compound & space group & functional & cell volume per atom [Å3/atom] \\
\hline
PtNi$_4$Sc & No. 65 & GGA-PBEsol & 13.2 \\